First-principles data

WC run on RbMnBi [P4/nmm] (remark: not the ground state) finished: V/N = 33 Å3/atom
r2SCAN+D3(BJ) run on TePCl [P3m1], in the TeAsCl lattice finished: B0 = 20 GPa